DFT results

| Formula | System | Method | Remark | Base-10 logarithm of the reverse rate coefficient in s⁻¹ at 400 °C |
|---|---|---|---|---|
| bare W(110) | reaction MoCl5 → MoCl5* (between the inhibitors) at a full inhibitor layer of FC6H4NH2 (bound by FC6H4NH2 → C6H5NF* + ½ H2; 2.7 per nm²), 1.48 nm² cell, gas at 10 Pa | transition-state theory on rev-vdW-DF2//r²SCAN+rVV10 | not checked against measurements; each molecule is taken to wait as the bound ion; from a constrained structure, not a true saddle; its electronic state is in doubt; the inhibitors move aside, over an unknown barrier; the top may be a constrained point on the way into the layer; with estimated vibrations | -12.5 |